Calculated properties

## tetragonal Al1 Ru1 Sc1 Zr1 [P4mm, no. 99]
r2SCAN meta-GGA results
remark: metallic, and in good metals electrons carry most of the heat
B/G: 1.91
v_l: 5.90 km s⁻¹
shear wave velocity: 3.28 km s⁻¹
Debye sound velocity v_D: 3.65 km s⁻¹
characteristic Debye temperature Θ: 415 K
minimum phonon thermal conductivity: 1.0 W m-1 K-1

## NiRh5Al4 [P4/mmm]
r2SCAN meta-GGA results
E_form: -0.93 eV per atom

## monoclinic Na3 O6 Pt1 Zn2 [C2/m, no. 12]
HSE06 hybrid DFT results
calculated band gap E_g: 0.00 eV

## tetragonal C₂₉H₃₂N₄O₄ [I-4, no. 82]
r²SCAN+rVV10 results
m_e* (DOS): 12 mₑ
effective density of states at the conduction band edge at 300 K: 1e+21 cm⁻³
energy distance from the lowest conduction band to the next: 0.00 eV
hole effective mass: 19 mₑ
m_dh*: 13 mₑ
valence band effective density of states N_v at 300 K: 1.1e+21 cm⁻³

## Cu2Nb3S6 [P3m1]
r²SCAN+rVV10 results
closest Cu–S contact distance: 2.18 angstrom
closest Nb–S contact distance: 2.46 angstrom

## YCu2As2O4Te2 [C2/m]
r2SCAN meta-GGA results
n(Te 5p) per atom summed over filled states: 4.5
Te 5p-band center vs. E_F (occupied states): -3.05 eV

## monoclinic Bi1 Ni2 Sb1 Sc2 [Pm, no. 6]
r2SCAN meta-GGA results
mean Bader effective charge Q_B of Sc: 1.53 e
mean Bader effective charge Q_B of Ni: -0.85 e
mean Bader effective charge Q_B of Bi: -0.68 e
mean Bader effective charge Q_B of Sb: -0.69 e

## cubic As1 Ca1 Ir1 [P2₁3, no. 198]
r2SCAN meta-GGA results
wavelength of the dip in R(λ): 670 nm
reflectivity at the dip wavelength: 43 %

## Zr12CuAl3 [P4/mmm]
r2SCAN meta-GGA results
ω_p: 2.98 eV
√⟨v_F²⟩: 2.69 ×10⁵ m/s
bulk resistivity × electron mean free path: 16.5 ×10⁻¹⁶ Ω m²
lowest free-carrier plasma energy: 2.95 eV
maximum Drude plasma frequency: 3.02 eV
figure of merit ρλ along the optimal transport axis: 16.4 ×10⁻¹⁶ Ω m²

## tetragonal Ga1 Rh1 V2 [I4/mmm, no. 139]
r2SCAN meta-GGA results
cell volume per atom: 13.4 Å³ per atom

## orthorhombic Ca2 Ge5 Ir3 [Ibam, no. 72]
r2SCAN meta-GGA results
R(450 nm): 41 %
R(550 nm): 43 %
R(633 nm): 46 %
R(650 nm): 48 %

## BaNiAl4 [Pmma]
r2SCAN meta-GGA results
maximum ρλ over the transport axes: 28.9 ×10⁻¹⁶ Ω m²

## AgPtF5 [C2/c]
r²SCAN shifted to the HSE06 gap results
refractive index n for 589 nm light polarised at 10° to the c axis: 1.71
RI at 589 nm (along b): 1.88
real part of the refractive index at 589 nm with the electric field 47° off the a axis: 2.06

## monoclinic Co(H₂SeO₃)₂Cl₂·2H₂O [P2₁/c, no. 14]
r²SCAN+U+rVV10 results
n(Co 3d) per atom summed over filled states: 7.2
band center ε_3d − E_VBM of occupied Co states: -2.19 eV
n(H 1s) per atom summed over filled states: 0.3
band center ε_1s − E_VBM of occupied H states: -7.29 eV
n(Se 4p) per atom summed over filled states: 2.1
band center ε_4p − E_VBM of occupied Se states: -5.71 eV

## rhombohedral K1 S2 Sc1 [R-3m, no. 166]
r²SCAN+SOC results
bandgap (r2SCAN, SOC included): 2.10 eV

## monoclinic Cl1 F3 Sn2 [P2₁/m, no. 11]
r²SCAN+rVV10 results
closest Sn–F contact distance: 2.11 angstrom
closest Sn–Cl contact distance: 2.88 angstrom